At the PBEsol level, a neutral Co-on-In antisite in Co3InSnS2 [R-3m] (28-atom cell) shows a net spin moment of the cell of 4.001 μB and a largest spin moment on one atom of 2.253 μB. According to PBE+D3, Cd substituting for In (site 2 of 2) in In2GaAlO6 [R3] (1 in 8) (remark: doubtful) has a net spin moment of the cell of 1 μB. According to PBEsol, Si substituting for N in YN [P63/mmc] (1 in 24) has a net spin moment of the cell of 1 μB and a largest spin moment on one atom of 0.274 μB. At the PBEsol level, a neutral Ga vacancy defect (site 4 of 5) in InGa5P6 [P1] (24-atom cell) (remark: doubtful) shows a net spin moment of the cell of 0.222 μB and a largest spin moment on one atom of 0.040 μB. According to LDA, a neutral Cr vacancy defect in cadmium selenochromite spinel (28-atom cell) has a net spin moment of the cell of 18 μB and a largest spin moment on one atom of 3.274 μB. According to r2SCAN, C replacing N (site 5 of 8) in GaAlN2 [P3m1] (12.5% C) (remark: doubtful) has a net spin moment of the cell of 0.235 μB and a largest spin moment on one atom of 0.116 μB. At the PBE level, Ta replacing vanadium in VNiSi [F-43m] (1 in 8) shows a net spin moment of the cell of 7.295 μB and a largest spin moment on one atom of 1.199 μB. At the PBE level, a neutral Zn vacancy (site 4 of 6) in Zn6S5Se [P1] (24-atom cell) (remark: doubtful: the moment doesn't fit the electron count, so bands are partly filled on this k-mesh) shows a net spin moment of the cell of 0.546 μB and a largest spin moment on one atom of 0.113 μB. According to PBE, Ti replacing Sb in NaLiSbNbO6 [R3] (1 in 4) (remark: doubtful) has a net spin moment of the cell of 0.438 μB and a largest spin moment on one atom of 0.033 μB. According to PBE, a neutral Sr vacancy defect in strontium titanium oxide [P4mm] (40-atom cell) (remark: doubtful: the moment doesn't fit the electron count, so bands are partly filled on this k-mesh) has a net spin moment of the cell of 1.478 μB and a largest spin moment on one atom of 0.070 μB. According to LDA, neutral Ga on the As site in luzonite-type In3GaAs4 [P-43m] (32-atom cell) (remark: doubtful: the moment doesn't fit the electron count, so bands are partly filled on this k-mesh) has a net spin moment of the cell of 0.844 μB and a largest spin moment on one atom of 0.081 μB. At the PBE level, a neutral N vacancy in gamma-Si3N4 [Fd-3m] (28-atom cell) (remark: doubtful) shows a net spin moment of the cell of 0.332 μB and a largest spin moment on one atom of 0.063 μB. At the r2SCAN level, a neutral Pb vacancy defect (site 2 of 3) in Pb5S3Se2 [C2/m] (30-atom cell) shows a net spin moment of the cell of 0.007 μB and a largest spin moment on one atom of 0.000 μB. At the r2SCAN level, a neutral Al vacancy in AlTaN2O [Cc] (40-atom cell) shows a net spin moment of the cell of 3 μB and a largest spin moment on one atom of 0.607 μB. According to PBE, As replacing S (site 2 of 3) in alpha-aluminium sulphide (1 in 18) has a net spin moment of the cell of 1 μB and a largest spin moment on one atom of 0.273 μB. At the LDA level, a neutral Cd vacancy defect in cadmium(II) chloride [R-3m] (48-atom cell) shows a net spin moment of the cell of 0.000 μB and a largest spin moment on one atom of 0.000 μB.